crystal; system; theory; remark; result
free-standing TiO2 in the rutile structure (P42/mnm, (110) slab, thickness = 6 cation layers); 2×1 surface cell, unpassivated surfaces, 1 Mg_Ti and 1 V_O per 38 Å² supercell, dopants in the first (outermost) cation layer; LDA on r²SCAN+rVV10 geometries; not checked against measurements; "solution energy (taking up rock-salt MgO and giving off rutile TiO2) 1.032 eV per Mg; change in the vacuum level difference across the slab relative to the undoped slab (surface closer to the dopants minus surface farther away) -0.54 eV"
a free-standing (-111) film of 6 cation layers cut from monoclinic (P21/c) Hf0.5Zr0.5O2; Hf and Zr in alternate planes, bare, doped with 1 Mg for Hf and 1 O vacancy per 44 Å² cell, dopants in the middle layers; PBEsol on r²SCAN+rVV10 geometries; not checked against measurements; "magnesium dissolution energy (rock-salt MgO in, monoclinic HfO2 out) 1.891 eV per Mg; magnitude of the change in the vacuum-level step ΔE_vac due to doping 0.14 eV"